DFT results

* SeS (P1, #1): DSH calculated lowest direct band-gap energy E_dir 3.329 eV
* Ge₂Sn₄Se₅Te (P3m1, #156), shear strain of +3% between the [11̄00] and [112̄0] directions: hybrid DFT (HSE06) calculated lowest direct band-gap energy E_dir 0.412 eV
* RbAlSe₂O₈ (P3̄m1, #164), pressurized to 8 GPa: DFT-PBEsol volume per atom 13 A^3/atom
* Ag5Li3 (P4/mmm), at 9 GPa: hybrid DFT (HSE06) density of electronic states g(E) within roughly 0.2 eV on either side of the Fermi level 0.246 states/eV per atom